When the initial uptake of bis(ethylbenzene)molybdenum with no inhibitor on bare Mo(110) versus chlorinated monoclinic HfO2(-111), with 2.3 terminal Cl and 6.9 bridging Cl per nm² (precursor at 10 Pa) is calculated with transition-state theory on rev-vdW-DF2//r2SCAN+rVV10 (no better than guessing on published processes) (remark: this method missed its lab check on sticking probabilities; first steps on ideal surfaces, not a film's selectivity; this approach missed its lab check on selectivity; uptake on Mo(110) may be too high; uptake on chlorinated HfO2 may be too low), the log₁₀ of the Mo(110)-to-chlorinated HfO₂ uptake rate ratio at 150 °C is 16.6, the log₁₀ of the Mo(110)-to-chlorinated HfO₂ uptake rate ratio at 250 °C is 14.3 and the log₁₀ of the Mo(110)-to-chlorinated HfO₂ uptake rate ratio at 350 °C is 12.7.